DFT results

Formula  Space group  Functional  States at the Fermi level [per eV per atom]
thallium manganese scandium telluride Tl₃Mn₂ScTe₆  C2/m, #12  r2SCAN+rVV10  0.39